Computed values

The initial uptake of MoCl5 after the inhibitor aniline (100 Pa; a layer with a one-molecule gap in each cell wherever it stays) on bare Ru(0001) as against amorphous SiO2 with 4.1 × 10¹⁴ OH/cm² (p_precursor = 10 Pa) was studied in transition-state theory on r2SCAN+rVV10 (no better than guessing on published processes) (remark: this method missed its lab check on sticking probabilities; first steps on ideal surfaces, not a film's selectivity; one patch of a glass that a learned potential made; the slab has a lower form; this approach missed its lab check on selectivity; uptake on Ru(0001) may be too high; uptake on SiO2 may be too low), where its log10(R_Ru(0001)/R_SiO2) for uptake at 250 °C equals 1.0, its log10(R_Ru(0001)/R_SiO2) for uptake at 400 °C equals 1.8 and its log10(R_Ru(0001)/R_SiO2) for uptake at 550 °C equals 2.2.